formula & system & method & remark & stable charge state across the Al$_{0.25}$Ga$_{0.75}$N band gap [e] \\
\hline
a Si dangling bond (backed by three N) with added H near the interface of Si3N4 on the polar faces of Al0.25Ga0.75N & 5.1 Å into the amorphous Si3N4 from interface 2, the N face, (000-1), of Al0.25Ga0.75N against Si3N4 & HISS & one site in one model; shallow levels aren't counted; a lower structure may be missing; a form with H as a separate proton is probably lower & 0.00 \\
an O vacancy with added 2 F near the interface of SiO2 on the polar faces of Al0.25Ga0.75N & 1.0 Å into the amorphous SiO2 from interface 1, the metal face, (0001), of Al0.25Ga0.75N against SiO2 & HSE06 & one site in one model; shallow levels aren't counted & 0.00 \\